Q: What does DFT-LDA give for bcc niobium?
A: The density of states within about 0.2 eV of the Fermi energy is 1.447 states/eV per atom and the ⟨v_F⟩ is 5.839 10⁵ m/s.

Q: What does DFT (PBEsol) give for SrNi2As2 (P4/nmm)?
A: The density of states within about 0.2 eV of the Fermi energy is 0.650 states/eV per atom.

Task: estimate the PBE+D3(BJ) result for ReMo3S8 (Imm2).
Answer: mean atomic volume 17 Å3/atom

Q: What does DFT (PBEsol) give for monoclinic Th2N2BrCl (P21/m) (biaxial ε_∥ = -1.5%, (001) plane)?
A: The E_strained − E_unstrained is 4.108 meV/atom and the mean biaxial stress (tension positive) is -2.332 GPa.

Task: estimate the DFT-LDA result for rhombohedral Li7TaSe6 (R3).
Answer: density ρ 4.460 g/cm³, mean NN distance 2.474 angstrom, unit cell dimension a 7.054 angstrom, c-axis lattice parameter 18.23 angstrom and first-shell ⟨d⟩ at the Se site 2.523 angstrom

Measurements on unstrained SiO2 (phase not stated) find a band gap of 9.0 eV (indirect).
Task: estimate the HSE06@PBE result for high quartz (silica) (biaxial ε_∥ = +1.2%, (0001) plane).
Answer: calculated band-gap energy 7.4 eV

Task: estimate the PET-OMAD-S (machine-learned potential) result for HfNbTi2Si4 (Pmmm).
Answer: bulk modulus B 138 GPa

Task: estimate the DFT (PBEsol) result for tetragonal TiCoPtAl (P4mm) (fixed TiRuPtAl cell).
Answer: product of resistivity and electron mean free path, averaged over directions 11.12 10⁻¹⁶ Ω m² and ab-plane ρ × λ 9.182 10⁻¹⁶ Ω m²